monoclinic ordered Zr0.2Ti0.8N (space group C2/m, no. 12), -1% uniaxial deformation along [010] / GFN1-xTB (tight binding) / energy relative to the unstrained structure 0.641 meV atom⁻¹ / longitudinal stress in uniaxial tension (+) or compression (−) -3.299 GPa
orthorhombic Hf3N2O3 (space group Cmcm, no. 63), -1.5% uniaxial deformation along [100] / GGA-PBEsol / theoretical band gap E_g 3.25 eV
monoclinic GaIn2Sb3 (space group Cc, no. 9) / GGA-PBE / average of the 4 shortest interatomic distances from the Sb site 2.814 Å
tetragonal Zn2CdS2Se (space group I-4m2, no. 119), +2% uniaxial deformation along [100] / HSE / theoretical smallest direct gap 2.444 eV